Q: What does r2SCAN ΔSCF on r2SCAN+rVV10 geometries give for an N atom (bonded to 2 C and Si; accepting an H bond from O) of intact adsorbed SiH2(NEt2)2 on hydroxylated (-111) surface of monoclinic ZrO2 with 4.5 bridging OH groups per nm² (coverage 0.75 per nm²) (remark: its lab check passed, but had no case like this; a bond of the surface opens)?
A: The N 1s core ionization energy (relative to the vacuum level of the surface with no adsorbate, calibrated using one experimental peak) is 402.86 eV.

Task: estimate the PBEsol ΔSCF on r2SCAN+rVV10 geometries result for an N atom (in C8H24N4Ta; bonded to 2 C and Ta, and to Hf of the surface) of the adsorbed product of the step O-H* + Ta(NMe2)5 → O-Ta(NMe2)4* + HNMe2 on surface-hydroxylated m-HfO2(-111) (2.3 OH_t and 2.3 OH_br per nm²) (coverage 0.76 per nm²) (remark: its lab check passed, but had no case like this; the product may have lower forms).
Answer: N 1s core ionization energy (relative to the vacuum level of the surface with no adsorbate, calibrated using one experimental peak) 402.93 eV

Q: What does PBEsol ΔSCF on r2SCAN+rVV10 geometries give for a surface N atom (bonded to 2 Si, and to Ga of the adsorbate; 0.2 Å below the adsorbate-free surface's top heavy atom) beside intact adsorbed GaEt3 on bare β-Si3N4(0001) (coverage 0.67 per nm²) (remark: its lab check passed, but had no case like this; the surface is metastable, as it has a lower form; partly dissociated, with a bond stretched by over 18%; at best metastable, as a reacted form is lower)?
A: The N 1s core ionization energy (relative to the vacuum level of the surface with no adsorbate, calibrated using one experimental peak) is 403.15 eV and the N 1s binding energy shift relative to the substrate peak is 0.34 eV.

Task: estimate the HSE06 ΔSCF on r2SCAN+rVV10 geometries result for an N atom (bonded to 2 C and Ta; one of 3 alike) of intact adsorbed Ta(NMe2)5 on dehydrated a-SiO2 surface carrying free OH groups (1.4 per nm²) alongside strained, exposed Si atoms (coverage 0.69 per nm²) (remark: its lab check passed, but had no case like this; one small patch, and a learned potential made the glass; the surface is metastable, as it has a lower form; at best metastable, as a reacted form is lower).
Answer: N 1s core ionization energy (relative to the vacuum level of the surface with no adsorbate, calibrated using one experimental peak) 404.46 eV

Q: What does RPBE ΔSCF on r2SCAN+rVV10 geometries give for an N atom (in C6H18N3Zr; bonded to 2 C and Zr; accepting an H bond from N; one of 3 alike) of the adsorbed product of the step N-H* + Zr(NMe2)4 → N-Zr(NMe2)3* + HNMe2 on NH-terminated TiN(111) (1 ML of NH on the sites of the next N layer) (coverage 1.08 per nm²) (remark: its lab check passed, but had no case like this; an idealized termination; the product may have lower forms; the hole is probably overscreened in this small cell)?
A: The E_B(N 1s) (E_F = 0, calibrated to one experimental line) is 397.98 eV and the N 1s binding energy shift relative to the substrate peak is 0.77 eV.